transition-state theory on ωB97M-V//r²SCAN+rVV10 predicts that the reaction O-H* + InEt3 → O-InEt2* + C2H6 (first ligand exchange) on OH-covered wurtzite ZnO(0001) with 5.6 bridging OH groups per nm² (1.08 nm² surface cell) (remark: r2SCAN+rVV10 missed its lab check on barriers; the polar slab has an unscreened field) has a log10 of the rate coefficient in s⁻¹ for the barrier crossing out of an intermediate at 100 °C of 1.6, a log10 of the rate coefficient in s⁻¹ for the barrier crossing out of an intermediate at 200 °C of 3.9, a log10 of the rate coefficient in s⁻¹ for the barrier crossing out of an intermediate at 300 °C of 5.4 and a log10 of the rate coefficient in s⁻¹ for the barrier crossing out of an intermediate at 400 °C of 6.4.
transition-state theory on HSE06-D3(BJ)//r²SCAN+rVV10 predicts that the reaction Cl* + H* → HCl(g) (recombinative desorption) at the two atoms of one dimer (Ge-Cl and Ge-H) on otherwise bare Ge(001)-(2×1) strained −3.0% in plane (2.41 nm² surface cell) (remark: r2SCAN+rVV10 missed its lab check on barriers; the products lie above the transition state) has a log10 of the rate constant in s⁻¹ at 300 °C of -0.9, a log10 of the rate constant in s⁻¹ at 400 °C of 1.2 and a log10 of the rate constant in s⁻¹ at 500 °C of 2.8.
transition-state theory on rev-vdW-DF2//r²SCAN+rVV10 predicts that the reaction C (second layer) + Si (top layer) → C (top layer) + Si (second layer) (direct exchange between the top two layers; the two bonded atoms swap places directly, with no adatom or vacancy to help) on clean Si(001)-2×1, strained by +1.5% in its plane (2.44 nm² cell) (remark: not checked against measurements) has a log10 of the rate coefficient in s⁻¹ for the barrier crossing out of an intermediate at 400 °C of 1.7, a log10 of the rate coefficient in s⁻¹ for the barrier crossing out of an intermediate at 600 °C of 4.4, a log10 of the rate coefficient in s⁻¹ for the barrier crossing out of an intermediate at 800 °C of 6.1 and a log10 of the rate coefficient in s⁻¹ for the barrier crossing out of an intermediate at 1000 °C of 7.2.
transition-state theory on RPBE//r²SCAN+rVV10 predicts that the reaction F* + H* → HF(g) (recombinative desorption) at the two atoms of one dimer (Si-F and Si-H) on otherwise H-covered Si(001)-2×1 (2.36 nm² cell) (remark: r2SCAN+rVV10 missed its lab check on barriers; the products lie above the transition state; the saddle may be that of another motion) has a log₁₀(k/s⁻¹) for barrier crossing at 400 °C of -5.6, a log₁₀(k/s⁻¹) for barrier crossing at 600 °C of -1.0, a log₁₀(k/s⁻¹) for barrier crossing at 800 °C of 1.8 and a log₁₀(k/s⁻¹) for barrier crossing at 1000 °C of 3.8.
transition-state theory on RPBE//r²SCAN+rVV10 predicts that the etch step *RuF + *F → RuF2(g) (the Ru is an adatom, and takes F from the terrace) on Ru(0001) with 4.0 F per nm² on its terrace (1.01 nm² cell) (remark: not checked against measurements; the products lie above the transition state) has a log10 of the rate constant for crossing the barrier (in s⁻¹) at 25 °C of 3.4, a log10 of the rate constant for crossing the barrier (in s⁻¹) at 250 °C of 7.3 and a log10 of the rate constant for crossing the barrier (in s⁻¹) at 600 °C of 9.4.
transition-state theory on r²SCAN+rVV10 gives the reaction O-H* + HfCl4 → O-HfCl3* + HCl (first ligand exchange) on α-Al2O3(0001), hydroxylated, 15.3 bridging OH groups/nm² (1.37 nm² surface cell) (remark: this method missed its lab check on barriers) a log10(k/s⁻¹) from the adsorbed state at 100 °C of 0.2, a log10(k/s⁻¹) from the adsorbed state at 200 °C of 3.0, a log10(k/s⁻¹) from the adsorbed state at 300 °C of 4.8 and a log10(k/s⁻¹) from the adsorbed state at 400 °C of 6.0.
transition-state theory on RPBE//r²SCAN+rVV10 gives the etch step *TiCl + *Cl → TiCl2(g) (the Ti is an adatom, and takes Cl from the terrace) on Ti(0001) bearing 0.8 terrace Cl per nm² (1.19 nm² surface cell) (remark: not checked against measurements; its electronic state is in doubt; r2SCAN+rVV10's magnetism here may be an artefact; the products lie above the transition state; the saddle may be that of another motion) a log10 of the rate constant for crossing the barrier (in s⁻¹) at 25 °C of 9.5, a log10 of the rate constant for crossing the barrier (in s⁻¹) at 250 °C of 10.9 and a log10 of the rate constant for crossing the barrier (in s⁻¹) at 600 °C of 11.6.
transition-state theory on rev-vdW-DF2//r²SCAN+rVV10 predicts that the reaction N-SiH2Cl* + NH3 → N-SiH2(NH2)* + HCl (co-reactant's ligand exchange; following N-H* + SiH2Cl2 → N-SiH2Cl* + HCl; the grafted Si is bonded to one NH of the surface) on β-Si3N4(0001) substrate with reactive-site densities of 6.0 NH2/nm² and 6.0 NH/nm² (1.50 nm² surface cell) (remark: r2SCAN+rVV10 missed its lab check on barriers; the products lie above the transition state) has a log10(k/s⁻¹) from the adsorbed state at 300 °C of 6.9 and a log10(k/s⁻¹) from the adsorbed state at 400 °C of 7.6.
transition-state theory on r²SCAN+rVV10 gives the reaction O-H* + Mn(EtCp)2 → O-Mn(EtCp)* + EtCpH (first ligand exchange) on SiO2(101) surface (α-cristobalite) bearing 4.9 OH/nm² as single silanols (1.63 nm² surface cell) (remark: this method missed its lab check on barriers; a higher saddle may lie on the way; a spin crossing wasn't calculated; the products lie above the transition state) a log10(k/s⁻¹) from the adsorbed state at 100 °C of 6.8, a log10(k/s⁻¹) from the adsorbed state at 200 °C of 8.3, a log10(k/s⁻¹) from the adsorbed state at 300 °C of 9.3 and a log10(k/s⁻¹) from the adsorbed state at 400 °C of 10.0.
transition-state theory on HSE06-D3(BJ)//r²SCAN+rVV10 gives the reaction Sn (adatom) + Ge (top layer) → Sn (top layer) + Ge (adatom) (an adatom's exchange into the top layer) on clean Ge(001)-(2×1) (2.56 nm² surface cell) (remark: not checked against measurements; its electronic state is in doubt) a log10 of the rate constant in s⁻¹ at 300 °C of 6.9, a log10 of the rate constant in s⁻¹ at 400 °C of 7.7 and a log10 of the rate constant in s⁻¹ at 500 °C of 8.3.
transition-state theory on HSE06-D3(BJ)//r²SCAN+rVV10 predicts that the reaction PH3(g) → PH2* + H* (dissociative adsorption; PH2 goes to the Si atom and H to the As atom) at the two atoms of one dimer (bare Si and bare As) on clean Si(001)-(2×1) (2.36 nm² surface cell) (remark: r2SCAN+rVV10 missed its lab check on barriers; a higher saddle may lie on the way; its electronic state is in doubt; the adsorbed state is at another site) has a log10(k/s⁻¹) from the adsorbed state at 400 °C of 2.3, a log10(k/s⁻¹) from the adsorbed state at 600 °C of 4.6, a log10(k/s⁻¹) from the adsorbed state at 800 °C of 6.1 and a log10(k/s⁻¹) from the adsorbed state at 1000 °C of 7.1.
transition-state theory on HSE06-D3(BJ)//r²SCAN+rVV10 with a ωB97M-V cluster correction gives the reaction Br* + H* → HBr(g) (recombinative desorption) at two neighbouring atoms of a step's edge (Ge-Br and Ge-H) on otherwise H-passivated Si(001)-2×1 surface with non-rebonded SB steps (4.73 nm² surface cell) (remark: r2SCAN+rVV10 missed its lab check on barriers; a spin crossing wasn't calculated; a state with two lone dangling bonds may have a lower, spin-polarized form; the products lie above the transition state; the saddle may be that of another motion) a log10 of the rate constant in s⁻¹ at 400 °C of -6.0, a log10 of the rate constant in s⁻¹ at 600 °C of -1.6, a log10 of the rate constant in s⁻¹ at 800 °C of 1.2 and a log10 of the rate constant in s⁻¹ at 1000 °C of 3.1.